Simulation summary

PN5S3F2 (space group R3m, No. 160)
functional: r2SCAN+rVV10
E_f: -0.22 eV/atom

HoMoB4 (space group Pbam, No. 55)
functional: r2SCAN+rVV10
E_f: -0.72 eV/atom

Sn24O47 (space group Amm2, No. 38), spin-unpolarized
functional: HSE
E_f: -1.65 eV/atom

Zn2Sn2Sb3As (space group C2)
functional: r2SCAN+rVV10
E_f: -0.11 eV/atom

rock-salt scandium monoxide
functional: r2SCAN+rVV10
E_f: -3.19 eV/atom

Ag2B2TeS3 (space group C2, No. 5)
functional: r²SCAN
E_f: -0.20 eV/atom

BVO (BiVO4) (space group Pbcn, No. 60)
functional: r²SCAN
E_f: -2.12 eV/atom

Ca4MnF10 (space group I4/m, No. 87)
functional: r2SCAN+U
E_f: -3.98 eV/atom

V16Se15Cl (space group Fmm2)
functional: r²SCAN
E_f: -1.01 eV/atom

Ta11Ir4 (space group P42/mnm, No. 136)
functional: GGA-PBEsol
E_f: -0.46 eV/atom

Mg3Ag4Ga (space group R-3m)
functional: r²SCAN
E_f: -0.16 eV/atom

Cu2InAlSe2S2 (space group P1, No. 1)
functional: r²SCAN
E_f: -0.72 eV/atom

sodium tungstate (Na2WO4) (space group Fd-3m, No. 227)
functional: r2SCAN0
E_f: -2.29 eV/atom
measured: formation enthalpy -1541.8 kJ/mol, or -2.2828 eV/atom (cubic, 298 K)

Sc2PdGe (space group Fm-3m, No. 225)
functional: r²SCAN
E_f: -0.85 eV/atom

Ag16In8Al8OSe31 (space group P1)
functional: HSEsol
E_f: -0.66 eV/atom

SrYCl5 (space group C2/c, No. 15)
functional: r²SCAN
E_f: -2.70 eV/atom

GaPb2Sb (space group I-42d, No. 122)
functional: GGA-PBEsol
E_f: 0.20 eV/atom

CrNb3S6 (space group P6322, No. 182)
functional: r²SCAN
E_f: -1.32 eV/atom

Ag8Hg3Sn4ReSe16 (space group P1, No. 1)
functional: r2SCAN+rVV10
E_f: -0.18 eV/atom

MnCo5Ga2 (space group P4/mmm, No. 123)
functional: r²SCAN
E_f: -0.19 eV/atom

LiGdCu2P2 (space group P-3m1)
functional: r²SCAN
E_f: -0.90 eV/atom

Nb4VSi3 (space group I4/mcm)
functional: r²SCAN
E_f: -0.71 eV/atom

CuCd2InS4 (space group I-42m, No. 121)
functional: r2SCAN+rVV10
E_f: -0.70 eV/atom

Cu20O8(AsO4)7(SO4) (space group P1, No. 1)
functional: r2SCAN+U
E_f: -1.08 eV/atom

Ca2Pt3Sn5 (space group Pnma)
functional: r²SCAN
E_f: -0.77 eV/atom

Y27CN26 (space group Fm-3m, No. 225)
functional: r2SCANh
E_f: -1.88 eV/atom

CsNdZnSe3 (space group Cmcm, No. 63)
functional: r²SCAN
E_f: -1.65 eV/atom

Cs10Mo6N15 (space group R-3c, No. 167)
functional: r²SCAN
E_f: -0.60 eV/atom

Mo32C15F (space group P2, No. 3), spin-unpolarized
functional: r²SCAN
E_f: -0.11 eV/atom

Cu2ZnGeTeS3 (space group Cm)
functional: r²SCAN
E_f: -0.44 eV/atom

Ni4Cu5 (space group I4/mmm, No. 139)
functional: r²SCAN
E_f: 0.04 eV/atom

GdTh5 (space group Cmmm, No. 65)
functional: r²SCAN
E_f: 0.04 eV/atom